When Be on Al's site next to Ti on Al's site in wurtzite AlN in P63mc (charge -1, spin 1/2, about Cs symmetry, nucleus: Ti with 5 N at 1.91 to 2.74 Å, part of the defect and with the most spin) is calculated with DD-PBE0 on HSE06 geometries (remark: transition-metal guests' couplings missed their lab check; much of the isotropic part may be the PAW potential's error; the orbital term is left out, and may be large), the ⁴⁷Ti Fermi contact term a_iso is 39.5 MHz.

When Co on Ti's site in tetragonal SrTiO3 in I4/mcm (charge -1, spin 2, about C1 symmetry, nucleus: Ti with 6 O at 1.88 to 2.05 Å, 3.89 Å from the atom with the most spin) is calculated with r2SCAN on HSE06 geometries (remark: hardly checked against measurements for such a metal; the ground state is unsure; some of the distortion may be the host's own; in a test radical the isotropic part was over 25% off the all-electron value), the ⁴⁷Ti Fermi contact term a_iso is -0.87 MHz and the ⁴⁷Ti anisotropic hyperfine coupling b (A∥ = a + 2b) is -0.39 MHz.

We ran HSE06 on Ti on the Hf site complexed with a vacancy on the O sublattice in hafnon (HfSiO4) (charge +1, spin 1/2, about Cs symmetry, nucleus: Ti with 7 O at 2.02 to 2.50 Å, part of the defect and with the most spin) (remark: transition-metal guests' couplings missed their lab check; much of the isotropic part may be the PAW potential's error; the orbital term is left out, and may be large) and found that its ⁴⁷Ti Fermi contact term a_iso is 46.5 MHz.

We ran DD-PBE0 on HSE06 geometries on Ir on the Ti site in rutile TiO2 (charge 0, spin 1/2, about C2h symmetry, nucleus: Ti with 6 O at 1.92 to 1.99 Å, 3.59 Å from the atom with the most spin, mean of 4 alike) (remark: hardly checked against measurements for such a metal) and found that its ⁴⁷Ti Fermi contact term a_iso is 0.54 MHz and its ⁴⁷Ti anisotropic hyperfine coupling b (A∥ = a + 2b) is -0.14 MHz.